Computed values

With optB88-vdW//rev-vdW-DF2, we obtain for CH$_3$C(C)CH$_3$ on Ru(0001) (remark: the same calculation in rev-vdW-DF2 missed its lab check) a formation energy referenced to gas-phase CH$_4$ and H$_2$ of 2.22 eV. Calculations on CH$_3$C(CH$_2$)(CH$_3$)N adsorbed on tetragonal MoSi$_2$(110) with mixed Mo/Si termination with RPBE//rev-vdW-DF2 (remark: the same calculation in rev-vdW-DF2 missed its lab check) yield an E$_{form}$ (ref. CH$_4$(g), NH$_3$(g), H$_2$(g)) of 3.89 eV. With r2SCAN, we obtain for H_i near the a-HfO$_2$/a-InGaZnO$_4$ interface (1.7 Å into the amorphous HfO2 from interface 1, bonded to 1 O at charge +1, bonded to 1 O at charge -1, Fermi level at the VBM of amorphous InGaZnO4, against H2 molecules) (remark: one site in one model; the H stays a proton, with its electrons on the stack's own atoms; not checked against measurements) a formation energy of the defect with charge q = -1 of 1.86 eV. Calculations on O vacancy near the amorphous Al$_2$O$_3$/amorphous InGa$_3$Zn$_2$O$_8$ interface (at a depth of 4.9 Å in amorphous InGa$_3$Zn$_2$O$_8$ from interface 1, with 1 Ga, 1 In and 1 Zn nearest neighbors, E$_F$ = E$_{VBM}$ of a-InGa$_3$Zn$_2$O$_8$, relative to molecular O$_2$) with HSE06 (remark: one site in one model; not checked against measurements) yield a formation energy of the defect with charge q = +1 of 0.66 eV and a formation energy of the defect with charge q = 0 of 3.37 eV. With RPBE//rev-vdW-DF2, we obtain for TiCp adsorbed on Al-terminated γ-TiAl(110) (remark: the same calculation in rev-vdW-DF2 missed its lab check) a formation energy, ΔE$_{form}$, using solid Ti, CH$_4$ gas and H$_2$ gas as references of 4.85 eV. With HISS, we obtain for an interstitial N$_2$ molecule in a-InGaZnO of composition In:Ga:Zn = 10:1:1 (relative to N$_2$ gas with E$_F$ at the conduction band minimum, for a void-adjacent site whose q = 0 configuration is molecular N$_2$ with neither N metal-bound) (remark: a learned potential made the glass; not checked against measurements; without dispersion; one site in one model) a formation energy at charge 0 of 1.36 eV. With r2SCAN+rVV10//rev-vdW-DF2, we obtain for the Si-precovered (13.7 adatoms/nm²) mixed Co/Si termination of CoSi(100) with one O adatom added (1.17 nm² surface supercell) (remark: the same calculation in rev-vdW-DF2 missed its lab check on clean surfaces; the slab's lower magnetic state isn't used) a formation energy referenced to gas-phase H$_2$O and H$_2$ of -1.64 eV and a change in adsorption energy relative to the clean surface (positive = weaker binding) of -1.18 eV. Calculations on interstitial H near the Si$_3$N$_4$/GaN interfaces on both polar faces (1.8 Å into the amorphous Si3N4 from interface 2, the N face, (000-1), of GaN against Si3N4, bonded to 1 N at charge +1, bonded to 1 Si at charge -1, Fermi level at the VBM of GaN, against H2 molecules) with HISS (remark: one site in one model; not checked against measurements) yield a formation energy of the defect with charge q = +1 of -4.20 eV. Calculations on an O vacancy near the interface of amorphous SiO2 on amorphous InGaZnO4 (model 2) (0.4 Å into the amorphous SiO2 from interface 1, at a site bonded to 2 In + 1 Si, Fermi level at the VBM of amorphous InGaZnO4, against O2 molecules) with HISS (remark: one site in one model; includes a wider rearrangement of the stack; not checked against measurements) yield a formation energy of the defect with charge q = +2 of -0.14 eV, a formation energy of the defect with charge q = +1 of 2.12 eV and a formation energy of the defect with charge q = 0 of 4.08 eV. With r2SCAN+rVV10//rev-vdW-DF2, we obtain for SiH3SiHSiH3 adsorbed on Si-terminated tetragonal WSi2(112) (remark: the same calculation in rev-vdW-DF2 missed its lab check) a formation energy referenced to gas-phase SiH$_4$ and H$_2$ of -1.15 eV. With HSE06, we obtain for F on O's site in amorphous In-Ga-Zn oxide (In:Ga:Zn = 3:1:1) (at an O site originally bonded to Zn at 1.96 Å, Zn at 2.06 Å, In at 2.08 Å, Zn at 2.14 Å, Fermi level at the conduction band minimum, against ½F2 and ½O2) (remark: a learned potential made the glass; not checked against measurements; one site in one model; the ion has left its site, so it's more like an interstitial near a neutral vacancy) a formation energy at charge -1 of 0.15 eV. With HISS, we obtain for O interstitial in amorphous Ga-Zn-O (Ga:Zn = 1:1) (at a site where it rests at charge 0 as a peroxide ion, with O bonded to Ga at 1.98 Å, Zn at 2.15 Å, and O bonded to Ga at 1.92 Å, Zn at 1.98 Å, Zn at 2.15 Å, Fermi level at the conduction band minimum, against ½O2) (remark: a learned potential made the glass; not checked against measurements, and a related check on crystals missed; a single hole may be bound too weakly; one site in one model) a formation energy at charge -1 of 0.00 eV. With HISS, we obtain for the Si-for-C substitution in the near-interface region of SiO$_2$ on polar-oriented 4H-SiC (0.4 Å into the 4H-SiC from interface 2, the C face, (000-1), of 4H-SiC against SiO2, at a site bonded to 4 Si, Fermi level at the VBM of 4H-SiC, against Si and graphite) (remark: one site in one model; includes a wider rearrangement of the stack; not checked against measurements) a formation energy of the defect with charge q = +2 of 3.95 eV. Calculations on chain-C6 adsorbed on Al/Ni-terminated NiAl(110) (chain-C6: a chain of bare carbon atoms) with RPBE//rev-vdW-DF2 (remark: the same calculation in rev-vdW-DF2 missed its lab check) yield a formation energy referenced to gas-phase CH$_4$ and H$_2$ of 13.25 eV. With rev-vdW-DF2, we obtain for CH$_2$C(CH$_2$)OH on Cu(111) (remark: this method missed its lab check) an E$_{form}$ (ref. CH$_4$(g), H$_2$O(g), H$_2$(g)) of 3.36 eV. With r2SCAN+rVV10//rev-vdW-DF2, we obtain for hydrogen adatom on fluorine-precovered iridium (211) (14.6 × 10¹⁴ F atoms/cm²) (1.09 nm² surface supercell) (remark: the same calculation in rev-vdW-DF2 missed its lab check on clean surfaces; the layer has a lower arrangement that the search missed) an E$_{form}$ (ref. H$_2$(g)) of -0.36 eV and a change in adsorption energy relative to the clean surface (positive = weaker binding) of 0.56 eV. With optB88-vdW//rev-vdW-DF2, we obtain for adsorbed SiF on the Si-terminated (011) surface of MnP-type RhSi (axis convention b < a < c) (remark: the same calculation in rev-vdW-DF2 missed its lab check) an E$_{form}$ (ref. HF(g), SiH$_4$(g), H$_2$(g)) of -1.81 eV. With HSE06, we obtain for O interstitial in amorphous In-Ga-O (In:Ga = 3:1) (E$_F$ = E$_c$, μ = ½E(O$_2$), O_a–O_b peroxo species when q = 0, r(O_a–Ga) = 2.07 Å, r(O_a–In) = 2.25, 2.61 Å, r(O_b–In) = 2.05, 2.19 Å) (remark: a learned potential made the glass; not checked against measurements, and a related check on crystals missed; a single hole may be bound too weakly; one site in one model) a formation energy at charge -1 of 0.72 eV. Calculations on P2 adsorbed on Ni-terminated δ-Ni2Si(100) (axes b < a < c) with RPBE//rev-vdW-DF2 (remark: the same calculation in rev-vdW-DF2 missed its lab check) yield a formation energy referenced to gas-phase PH$_3$ and H$_2$ of -1.43 eV. With RPBE//rev-vdW-DF2, we obtain for SiH$_2$Cl on Ni/Si-terminated NiSi(111) (remark: the same calculation in rev-vdW-DF2 missed its lab check) an E$_{form}$ (ref. SiH$_4$(g), HCl(g), H$_2$(g)) of -1.18 eV. Calculations on N(CH$_3$)$_2$ on Mo(111) with RPBE//rev-vdW-DF2 (remark: the same calculation in rev-vdW-DF2 missed its lab check) yield an E$_{form}$ (ref. CH$_4$(g), NH$_3$(g), H$_2$(g)) of 1.78 eV. With HISS, we obtain for one added water molecule (whole or as two hydroxyls) in amorphous Ga-Zn oxide (Ga:Zn = 2:1) (at a site beside a void where it rests at charge 0 as two hydroxyls, with O bonded to Ga at 1.87 Å, Zn at 2.06 Å, and O bonded to Ga at 1.88 Å, Zn at 2.05 Å, Fermi level at the conduction band minimum, against water vapour) (remark: a learned potential made the glass; not checked against measurements, and a related check on crystals missed; without dispersion; one site in one model) a formation energy at charge 0 of -0.81 eV. Calculations on TaCp adsorbed on Si-terminated TaSi2(10-12) with r2SCAN+rVV10//rev-vdW-DF2 (remark: the same calculation in rev-vdW-DF2 missed its lab check) yield a formation energy, ΔE$_{form}$, using solid Ta, CH$_4$ gas and H$_2$ gas as references of 4.03 eV. Calculations on CoSi$_2$(110) slab with Co/Si termination carrying adsorbed Co(CH$_3$NC(CH$_3$)NCH$_2$) with r2SCAN+rVV10//rev-vdW-DF2 (remark: the same calculation in rev-vdW-DF2 missed its lab check) yield an E$_f$ (vs. Co(s), CH$_4$(g), NH$_3$(g), H$_2$(g)) of 2.82 eV.